First-principles data

At the DFT-r2SCAN level, an In atom (bonded to 5 O; 3.10 Å from the defect) at an O vacancy (charge +2; the missing O was bonded to 2 In, 1 Ga and 1 Zn; nearest metals Zn at 2.3 Å, In at 2.5 Å, In at 2.7 Å, Ga at 2.9 Å and In at 3.1 Å) in amorphous In-Ga-Zn-O (In:Ga:Zn = 3:1:1) (remark: not checked against measurements; a learned potential made the glass; without the cell's charged background, about 0.2 eV higher per unit of positive charge; with the core hole its sign may differ) shows an In 1s binding energy shift without final-state effects, relative to the In average in the defect-free film of 0.53 eV and an In 1s binding energy shift without final-state effects, relative to the same atom in the absence of the defect of 0.07 eV.
At the DFT-r2SCAN level, an In atom (bonded to 6 O; to 5 O without the defect; 2.79 Å from the defect) at an O vacancy holding two H (charge 0; as one H on metal and a hydroxyl; the missing O was bonded to 3 In; nearest metals In at 2.0 Å, In at 2.2 Å, In at 2.3 Å, Zn at 3.0 Å and In at 3.2 Å) in amorphous InGaZnO4 (remark: not checked against measurements; a learned potential made the glass; includes a lasting rearrangement of the glass; with the core hole its sign may differ) shows an In 1s binding energy shift without final-state effects, relative to the In average in the defect-free film of 0.36 eV and an In 1s binding energy shift without final-state effects, relative to the same atom in the absence of the defect of 0.10 eV.
According to DFT-r2SCAN, an In atom (bonded to 5 O; 3.42 Å from the defect) at interstitial H (charge -1; as a hydroxyl; nearest metals Zn at 2.3 Å, Zn at 2.5 Å, In at 2.8 Å, Zn at 3.3 Å and In at 3.3 Å) in amorphous In-Zn-O with In:Zn = 1:1 (remark: not checked against measurements; a learned potential made the glass; it may ionize in a larger cell; metals trap two of the electrons, and in HSE06 such forms are almost never as stable as charge +1; without the cell's charged background, about 0.2 eV higher per unit of positive charge; with the core hole its sign may differ) has an In 1s binding energy shift without final-state effects, relative to the In average in the defect-free film of -0.07 eV and an In 1s binding energy shift without final-state effects, relative to the same atom in the absence of the defect of -0.41 eV.
According to DFT-r2SCAN, an In atom (bonded to 5 O; 3.57 Å from the defect) at interstitial H (charge -1; as H on metal; nearest metals In at 1.9 Å, In at 2.0 Å, Zn at 2.8 Å, In at 2.9 Å and Zn at 3.1 Å) in amorphous In-Zn-O with In:Zn = 1:2 (remark: not checked against measurements; a learned potential made the glass; usually not the lowest form at this charge; without the cell's charged background, about 0.2 eV higher per unit of positive charge; with the core hole its sign may differ) has an In 1s binding energy shift without final-state effects, relative to the In average in the defect-free film of -0.24 eV and an In 1s binding energy shift without final-state effects, relative to the same atom in the absence of the defect of -0.05 eV.
At the DFT-r2SCAN level, an In atom (neighbours O at 2.01, 2.05, 2.10, 2.20, 2.23 and 2.59 Å; nearest metal In at 3.07 Å) in amorphous In-Ga oxide (In:Ga = 1:2) (defect-free, quenched sample 3) (remark: not checked against measurements; a learned potential made the glass) shows an In 1s binding energy shift without final-state effects, relative to the In average in the defect-free film of 0.01 eV.
At the DFT-r2SCAN level, an In atom (bonded to 6 O; 3.17 Å from the defect) at an O vacancy (charge 0; the missing O was bonded to 2 In, 1 Ga and 1 Zn; nearest metals Zn at 1.5 Å, Ga at 1.7 Å, In at 2.2 Å, In at 2.7 Å and In at 3.2 Å) in amorphous In-Ga-Zn oxide (In:Ga:Zn = 3:2:1) (remark: not checked against measurements; a learned potential made the glass; with the core hole its sign may differ) shows an In 1s binding energy shift without final-state effects, relative to the In average in the defect-free film of 0.59 eV and an In 1s binding energy shift without final-state effects, relative to the same atom in the absence of the defect of 0.00 eV.
According to DFT-r2SCAN, an In atom (bonded to 6 O; 3.62 Å from the defect) at an O vacancy with one H 2.1 Å away (charge -1; as H on metal; the missing O was bonded to 3 In; the metals nearest to the vacant site are In at 1.7 Å, In at 1.8 Å, In at 2.2 Å, In at 3.6 Å and In at 3.9 Å) in amorphous In-Zn-O with In:Zn = 5:1 (remark: not checked against measurements; a learned potential made the glass; the structure isn't a minimum in HSE06; metals trap two of the electrons, and in HSE06 such forms are almost never as stable as charge +1; without the cell's charged background, about 0.2 eV higher per unit of positive charge; with the core hole its sign may differ) has an In 1s binding energy shift without final-state effects, relative to the In average in the defect-free film of -0.14 eV and an In 1s binding energy shift without final-state effects, relative to the same atom in the absence of the defect of -0.01 eV.
At the DFT-r2SCAN level, an In atom (bonded to 5 O; 3.71 Å from the defect) at an O vacancy holding one H (charge -1; as H on metal; the missing O was bonded to 2 In and 2 Zn; nearest metals Zn at 2.1 Å, Zn at 2.2 Å, In at 2.5 Å, In at 2.5 Å and In at 3.2 Å) in amorphous In-Zn oxide (In:Zn = 2:1) (remark: not checked against measurements; a learned potential made the glass; the structure isn't a minimum in HSE06; it may ionize in a larger cell; metals trap two of the electrons, and in HSE06 such forms are almost never as stable as charge +1; includes a lasting rearrangement of the glass; without the cell's charged background, about 0.2 eV higher per unit of positive charge; with the core hole its sign may differ) shows an In 1s binding energy shift without final-state effects, relative to the In average in the defect-free film of 0.09 eV and an In 1s binding energy shift without final-state effects, relative to the same atom in the absence of the defect of -0.01 eV.